Calculated properties

bare (0001)-oriented cobalt surface, ordered monolayer of the alcohol C12H26O (R-OH → RO* + ½ H2, R = dodecyl), 5.44 × 10¹⁴ molecules/cm², 2 per cell; optB88-vdW on rev-vdW-DF2 geometries (remark: not checked against measurements); per-molecule reaction energy ΔE_r (from the uncoated surface and gaseous reactant, ΔE_r < 0 favorable) -2.05 eV
surface step SiH3CH3* → SiH2CH3* + H* on the Ni termination of δ-Ni2Si(100) (cell axes b < a < c) covered beforehand with 2.9 PF3 per nm², periodic surface cell of 1.05 square nanometres; harmonic transition-state theory on optB88-vdW//rev-vdW-DF2 (remark: the same calculation in rev-vdW-DF2 missed its lab check on clean surfaces' barriers; it may split as it lands; the layer rearranges into a higher form than its reference, and a lower one may exist); log10 of the forward rate constant in s⁻¹ at 200 °C 10.5; log10 of the forward rate constant in s⁻¹ at 300 °C 11.0; log10 of the forward rate constant in s⁻¹ at 400 °C 11.4
outward diffusion of O at the Si/Ti-terminated Ti5Si3(0001) surface, 2.1 O atoms/nm², from its most stable site 2.15 to 4.3 Å deep to that up to 2.15 Å deep; r2SCAN+rVV10 on rescaled rev-vdW-DF2 geometries (remark: not checked against measurements; the slab may have a lower magnetic state); overall energy barrier without zero-point correction 2.84 eV
Co(iPr-amd)2 adsorbed on Co/Si-terminated CoSi(100) precovered with 3.8 I per nm², 1.56 nm² cell, iPr-amd: N,N'-diisopropylacetamidinate; RPBE//rev-vdW-DF2 (remark: the same calculation in rev-vdW-DF2 missed its lab check on clean surfaces; close to its periodic image, so may depend on the cell's size; the search may have missed a lower arrangement of the layer; the clean surface was searched harder than the layer; may be bound too weakly, as this method favours another spin; it binds differently on the clean surface); shift in adsorption energy vs. the clean surface (positive if weaker) 0.81 eV
reaction Al(CH3)2Cl* → Al(CH3)2* + Cl* on Al-terminated RuAl(100) precovered with 2.5 Me-amd per nm², 1.61 nm² cell, Me-amd: N,N'-dimethylacetamidinate; harmonic transition-state theory on optB88-vdW//rev-vdW-DF2 (remark: the same calculation in rev-vdW-DF2 missed its lab check on clean surfaces' barriers; the saddle has no imaginary mode on a rigid slab; the layer rearranges into a higher form than its reference, and a lower one may exist; may be too fast, as any rise to the separated fragments isn't counted); log10 of the forward rate constant in s⁻¹ at 200 °C 9.5; log10 of the forward rate constant in s⁻¹ at 300 °C 10.1; log10 of the forward rate constant in s⁻¹ at 400 °C 10.5
monoclinic hafnium(IV) oxide, (Sr_Hf–F_O) defect complex, q = 0, S = 1/2, 3-fold coordinated O site with a mean Hf–O distance of 2.08 Å, approximate C1 symmetry; r2SCAN on HSE06 geometries (remark: this charge is never the stable one); summed spin population Σρ(F) 0.00 electrons; summed spin population Σρ(Hf) -0.02 electrons; summed spin population Σρ(O) 1.01 electrons; summed spin population Σρ(Sr) 0.02 electrons
RhH(CO)4* + H* → Rh(CO)4* + H2* on Rh(111) (9.9 H/nm² precoverage), periodic surface cell of 1.01 square nanometres; optB88-vdW//rev-vdW-DF2 (remark: the same calculation in rev-vdW-DF2 missed its lab check on clean surfaces' barriers; an adsorbed state may be short-lived; it may split as it lands; the path may rise further; only an estimate, as no saddle converged); reaction barrier referenced to the separately adsorbed reactants 0.59 eV
monoclinic ZrO2 (space group P21/c), Si on Zr's site next to Ta on Zr's site, in its lowest form at each charge; DFT-r2SCAN (remark: its two charges lie on unlike sites or axes; not checked against measurements); ε(-1/+1) − E_v 3.99 eV; pressure coefficient of the energy separation from the VBM up to the (+1/-1) level 33 meV/GPa; pressure derivative of the (+1/-1) level depth below the conduction-band minimum -33 meV/GPa
the reaction SiH3CH3* → CH3* + SiH3* on Si-terminated TaSi2(10-12) precovered with 3.9 N(CH3)2 per nm², 1.53 nm² cell; optB88-vdW//rev-vdW-DF2 (remark: the same calculation in rev-vdW-DF2 missed its lab check on clean surfaces' barriers; an adsorbed state may be short-lived; the layer rearranges into a higher form than its reference, and a lower one may exist; only an estimate, as no saddle converged); E_a from the adsorbed reactant 2.63 eV
In_Si with additional H near the SiO2/Si(001) interface of model 3, Si side of interface 1, d = 3.4 Å; HISS (remark: one site in one model; not checked against measurements); reaction energy ΔE for passivation with a reservoir of H2 molecules (Fermi level in the middle of the silicon band gap, negative when exothermic) 0.10 eV
Pca2_1 Hf0.5Zr0.5O2:(Al,Ti) with 6.25% Al and 3.12% Ti on the cation sublattice and 1.56% charge-compensating V_O on the O sublattice, fully relaxed at zero stress, one Zr15Hf14Al2TiO63 special quasirandom structure, uniform switching path that exchanges the polar and spacer layers; r2SCAN+rVV10 (remark: this method missed its lab check; real films switch at far lower fields); intrinsic switching field from the maximum slope of the energy path, forward 7.3 MV/cm; intrinsic coercive field from the maximum slope of the switching path, backward 5.9 MV/cm
In-Ga-Zn oxide (amorphous, 1:3:6 metal atomic ratio), O atom (bonded to 2 In and 2 Zn; 3.06 Å from the defect) at interstitial H (charge -1; as a hydroxyl; nearest metals Ga at 2.5 Å, Zn at 2.5 Å, In at 3.0 Å, In at 3.0 Å and Ga at 3.0 Å); LAK on r2SCAN geometries (remark: such values missed their lab check; a learned potential made the glass; it may ionize in a larger cell; metals trap two of the electrons, and in HSE06 such forms are almost never as stable as charge +1); oxygen-17 quadrupolar coupling C_Q -2.86 MHz
otherwise H-terminated Ge(001)-(2×1), reaction SiHCl3(g) → SiHCl2* + Cl* (dissociative adsorption; SiHCl2 goes to the Ge atom and Cl to the Ga atom) at the two atoms of one dimer (bare Ge and bare Ga), 2.56 nm² simulation cell; HSE06-D3(BJ)//r2SCAN+rVV10 (remark: r2SCAN+rVV10 missed its lab check on barriers); activation barrier relative to the adsorbed state 0.68 eV; relative energy of the transition state (zero = separated reactants) -0.01 eV; overall barrier height, largest energy difference between any state and a later, higher one 0.68 eV
amorphous GeSe2, reaction Ge-Se + H2O → Ge-OH + H-Se of one molecule with one Ge-Se bond, at one 2.36 Å bond picked as typical, with the attacked Ge bonded to 4 Se, and the leaving Se to 2 Ge at an angle of 95° to the bond; transition-state theory on r2SCAN+rVV10 (remark: not checked against measurements; a learned potential made the glass; a higher saddle may lie on the way; no tunnelling or back reaction); common logarithm of the preexponential factor A in s⁻¹ (T = 900 °C, zero-point contribution included) 10.9
SiH3SiHSiH3 adsorbed on silicon-terminated PtSi(011) (lattice axes b < a < c) with a precoverage of 5.1 F per nm², periodic surface cell of 1.58 square nanometres; rev-vdW-DF2; shortest Si–Pt bond length between adsorbate and surface 2.51 angstrom; max. Si-H bond length (adsorbate) 1.50 angstrom; maximum Si-Si bond length within the adsorbate 2.37 angstrom
alpha-Al2O3 (space group R-3c), Mg on Al's site next to Mg on Al's site, in its lowest form at each charge; HSEsol (remark: not checked against measurements); relaxation volume at charge -1, Fermi level at the top of the valence band 9.5 Å3; relaxation volume at charge -1, Fermi level at the bottom of the conduction band 1.5 Å3
zincite (ZnO), technetium at the zinc position, charge +3, spin 1, about C3v symmetry, nucleus: O with 4 Zn at 1.93 to 1.99 Å, 3.98 Å from the atom with the most spin, mean of 6 alike; PBEsol on HSE06 geometries; ¹⁷O Fermi contact term -2.12 MHz; axial component of the ¹⁷O hyperfine tensor, (A∥ − A_iso)/2 -0.51 MHz; ¹⁷O quadrupolar coupling constant C_Q -0.33 MHz; net unpaired spin inside the atomic Voronoi polyhedron 0.006 electrons
surface reaction AlI3_ads → AlI2_ads + I_ads on RhAl(110), Al/Rh termination; rev-vdW-DF2 (remark: this method missed its lab check; it probably has a faster way to split; no saddle, as the path falls straight to the products; the top lies below the separated reactants or products); maximum energy along the proposed reaction path, relative to the adsorbed reactant -0.03 eV
gaseous In(NEtMe)3, name: tris(ethylmethylamido)indium; binary-encounter-Bethe (BEB) theory on G0W0 levels//ωB97X-D3(BJ) (remark: not checked against measurements); electron energy E_max at peak ionization cross section 74 eV
amorphous oxide of Ga and Zn in the atomic ratio 5:1, O atom (bonded to 2 Ga and 1 Zn at 1.86 to 1.93 Å), defect-free, melt-quenched sample 7; LAK on r2SCAN geometries (remark: such values missed their lab check; a learned potential made the glass); oxygen-17 quadrupolar coupling C_Q 5.08 MHz
interstitial H in amorphous In-Zn oxide (In:Zn = 1:2), 156-atom sample no. 3; HISS + transition-state theory with r2SCAN prefactors (remark: a learned potential made the glass; the activation energy is too high, to judge by measurements); log10 D (cm²/s) at 100 °C, q = +1 -18.0; log10 D (cm²/s) at 200 °C, q = +1 -14.4; log10 D (cm²/s) at 300 °C, q = +1 -12.0; log10 D (cm²/s) at 400 °C, q = +1 -10.3
F on O's site in amorphous InGaZnO4 (cooled at 3 K/ps), at an O site originally bonded to Ga at 1.87 Å, Zn at 2.06 Å, In at 2.12 Å; HISS (remark: a learned potential made the glass; not checked against measurements; one site in one model; includes a lasting rearrangement of the glass); Fermi level, counted upwards from the conduction band minimum, at which the ion takes two electrons and parts into a neutral O vacancy and a distant ion (charge +1) 0.25 eV
cubic boron nitride, Mn_B defect, charge 0, spin 2, about D2d symmetry, nucleus: N with 3 B at 1.50 to 1.54 Å and 1 Mn at 1.81 Å, 1.81 Å from the atom with the most spin, mean of 4 alike; PBEsol on HSE06 geometries (remark: the ground state is unsure); isotropic hyperfine parameter A_iso of ¹⁴N -0.79 MHz; axial part b of the ¹⁴N hyperfine interaction (A∥ = a_iso + 2b) 0.91 MHz; ¹⁴N NQCC -1.41 MHz; net unpaired spin inside the atomic Voronoi polyhedron 0.088 electrons
Zr diffusion along the coincidence interface of Rh(111) with Ti-terminated TiN(111), matched at 16:13 surface cells, rotated by 13.9°, TiN strained by -0.4% and -0.4%; DFT-r2SCAN (remark: this method missed its lab check; an idealized interface; metastable, as the host can rebuild around the defect); E(Zr_Rh + V_Rh pair) − E(most stable Zr state there) 1.24 eV